Calculated properties

| Compound | Symmetry | Case | Method | Calculated bandgap energy [eV] |
|---|---|---|---|---|
| monoclinic Zn2Au2LaIn | No. 12 | - | HISS | 0.00 |
| monoclinic Cd3S2Te | No. 8 | +3% biaxial strain in the (001) plane | PBE0-1/3 | 2.59 |
| trigonal IrLaSbO6 | No. 149 | -1.5% biaxial strain in the (0001) plane | PBEsol | 0.00 |
| tetragonal Al5Cu3Ru | No. 119 | -1.2% uniaxial strain along [100] | r²SCAN | 0.00 |